Computed values

LAK on r2SCAN geometries run on amorphous InGaZnO4 of low density (5.24 g/cm³), Ga atom (bonded to 5 O at 1.88 to 1.97 Å), defect-free, quenched sample 8 (remark: such values missed their lab check; a learned potential made the glass) finished: ⁷¹Ga quadrupole coupling constant (C_Q) = 9.7 MHz